DFT results

- Cs2Ni3P2I2 in Fmm2: PBEsol lattice parameter a 6.302 Å, lattice parameter b 14.94 Å, length of lattice vector c 10.87 Å, D_calc 4.917 g/cm3, mean nearest-neighbour distance 2.589 Å, d_min(Cs–first shell) 3.610 Å